According to r2SCAN, Sc3GaAl2P6 [C222] has a cell volume per atom of 20.5 Å3/atom.

At the r2SCAN level, orthorhombic Ga₂NP [Pmc2₁] shows a cell volume per atom of 15.4 Å3/atom.

At the MACE-MPA-0 (machine-learned potential) level, tetragonal Ce₂CuO₄ [I4/mmm] shows a cell volume per atom of 13.4 Å3/atom.

At the r2SCAN+D3(BJ) level, monoclinic ordered HfS₀.₂Se₁.₈ [Cm] shows a cell volume per atom of 24.8 Å3/atom.

At the PBEsol level, monoclinic Co₄GeNiRu₃Si₃ [Pm] shows a cell volume per atom of 11.5 Å3/atom.

According to HSE06, rhombohedral Al₄InN₂P₃ [R3m] has a cell volume per atom of 17.2 Å3/atom.

According to r2SCAN, FePt2Au3 [Cm] has a cell volume per atom of 16.0 Å3/atom.

At the r2SCAN level, BaIn [Cmcm] shows a cell volume per atom of 36.4 Å3/atom.